NaPd3O4 (Pm-3n), r2SCAN-relaxed structure / HSE06 hybrid DFT / ballistic-limit conductance per cross-sectional area, current crossing the (001) plane 0.294 ×10¹⁵ S/m² / ballistic-limit conductance per cross-sectional area, current crossing the (110) plane 0.336 ×10¹⁵ S/m² / ballistic-limit conductance per cross-sectional area, current crossing the (111) plane 0.363 ×10¹⁵ S/m²
LiSr2Ge3 (Pnnm), structure optimized with r2SCAN, axes chosen so that b > a > c / HSE06 hybrid DFT / ballistic-limit conductance per cross-sectional area, current crossing the (111) plane 0.236 ×10¹⁵ S/m²
ScRhSi (Pnma), DFT-r2SCAN optimised structure, b0 < a0 < c0 / HSE06 hybrid DFT / ballistic-limit conductance per cross-sectional area, current crossing the (001) plane 0.217 ×10¹⁵ S/m² / ballistic-limit conductance per cross-sectional area, current crossing the (100) plane 0.170 ×10¹⁵ S/m² / ballistic-limit conductance per cross-sectional area, current crossing the (010) plane 0.273 ×10¹⁵ S/m² / ballistic-limit conductance per cross-sectional area, current crossing the (110) plane 0.250 ×10¹⁵ S/m² / ballistic-limit conductance per cross-sectional area, current crossing the (101) plane 0.208 ×10¹⁵ S/m² / ballistic-limit conductance per cross-sectional area, current crossing the (011) plane 0.269 ×10¹⁵ S/m²
Ca5Pd6Ge6 (Im-3m), r2SCAN-relaxed structure / r²SCAN+SOC / ballistic-limit conductance per cross-sectional area, current crossing the (001) plane 0.345 ×10¹⁵ S/m² / ballistic-limit conductance per cross-sectional area, current crossing the (110) plane 0.353 ×10¹⁵ S/m² / ballistic-limit conductance per cross-sectional area, current crossing the (111) plane 0.323 ×10¹⁵ S/m²